First-principles data

crystal  space group  case  theory  remark  formation energy with Fermi level in mid gap [eV]
monoclinic Al$_{7}$BN$_{8}$  #8  Pd replacing Al, an ordered alloy, on the 4b site with 4 N neighbours at a mean 1.90 Å, in the growth that favours it most, with chemical potentials relative to the elements of -0.13 eV for Pd and -2.23 eV for Al  r2SCAN with HSE06 band edges  the host itself is unstable; the chemical potentials are unsure; not checked against measurements  4.59